We ran r2SCAN+SOC on n-type carriers in SrMg2Bi2 (P-3m1) (remark: The undoped crystal's own electrons and holes change the coefficient by 10 μV/K or more up to 10¹⁸ per cm³ at 600 K and up to 10¹⁹ at 900 K, and the second set's often at heavier doping and lower temperature too. Those values hang on the gap, and on giving electrons and holes the same relaxation time. r2SCAN usually makes a gap too narrow. HSE06 gives these bands a gap of 0.50 eV) and found that its Seebeck coefficient at room temperature and a carrier concentration of 1e+18 cm⁻³ is -507 μV/K, its Seebeck coefficient at room temperature and a carrier concentration of 1e+19 cm⁻³ is -314 μV/K, its Seebeck coefficient at room temperature and a carrier concentration of 1e+20 cm⁻³ is -144 μV/K and its Seebeck coefficient at room temperature and a carrier concentration of 1e+21 cm⁻³ is -38 μV/K.
We ran r2SCAN+rVV10 on BaMn2Sb2 (I4/mmm) (remark: without LO-TO splitting) and found that its ω_max(Γ) is 209 cm-1.
When hexagonal gadolinium oxide is calculated with GGA-PBEsol, the max. polar LO freq. is 586 cm-1.
When Mg10FeO11 (P-1) is calculated with r2SCAN+U (remark: without LO-TO splitting), the ω_max(Γ) is 610 cm-1.
When SmRu2B2 (Fddd) is calculated with r2SCAN meta-GGA, the ħω_p,a is 1.9 eV, the Drude plasma frequency along b is 3.4 eV and the plasma energy along the c axis is 3.1 eV.
When SrCaP2 (P-62m) is calculated with r2SCAN+rVV10 and r2SCAN, the elastic modulus c11 is 95.0 GPa, the elastic modulus c12 is 35.2 GPa, the elastic modulus c13 is 30.3 GPa, the elastic modulus c33 is 104 GPa and the elastic modulus c44 is 36.7 GPa.
When Hf5Al2C3 (R-3m) is calculated with r2SCAN meta-GGA, the volume is 16 Å3/atom.
We ran r2SCAN meta-GGA on Ba7Ag(BO3)6 (P-1) and found that its r.m.s. amplitude of vibration of boron parallel to the a axis at 298 K is 0.096 Å, its root-mean-square displacement of boron atoms along b at 298 K is 0.098 Å, its B c-axis RMS displacement at 298 K is 0.108 Å, its r.m.s. amplitude of vibration of oxygen parallel to the a axis at 298 K is 0.116 Å, its root-mean-square displacement of oxygen atoms along b at 298 K is 0.118 Å and its O c-axis RMS displacement at 298 K is 0.131 Å.
We ran r2SCAN+rVV10 on Sr5Te4Se (I4/mmm) (at 300 kelvin) and found that its lattice contribution to the thermal conductivity is 6.4 W/(m·K), its κ_L (isotopically pure) is 6.5 W/(m·K), its lattice thermal conductivity including grain-boundary scattering (100 nm grains) is 4.3 W/(m·K), its phonon thermal diffusivity is 5.6 mm²/s, its isochoric heat capacity per unit volume is 1.13 MJ/(m³ K) and its anharmonic phonon linewidth as a percentage of phonon frequency (weighted by heat capacity) is 1.2.
When Sr3ZnSb2O9 (P-3m1) is calculated with HSE06 hybrid DFT, the high-frequency dielectric constant ε_∞ is 3.79, the refractive index is 1.95, the birefringence Δn is 0.016, the optical reflectivity at photon energies below E_g is 0.103 and the high-frequency polarizability α_∞ is 22.1 Å³ per formula unit.
When MoSi2-type Zr2Pd (I4/mmm) is calculated with r2SCAN meta-GGA, the rate of change of the top mode's frequency with pressure is 3.0 cm-1/GPa, the Gruneisen parameter of the highest phonon mode is 1.70, the lowest mode Grüneisen parameter γ_i, excluding modes below 50 cm-1 is 1.4 and the bulk modulus (K) is 129 GPa.
When Mg2MnNb2O8 (C2/c) (at 600 kelvin) is calculated with r2SCAN+U, the frequency ω at which the normalized cumulative κ_L of 100 nm grains reaches 50% is 83 cm-1 and the frequency ω at which the normalized cumulative κ_L of 100 nm grains reaches 90% is 399 cm-1.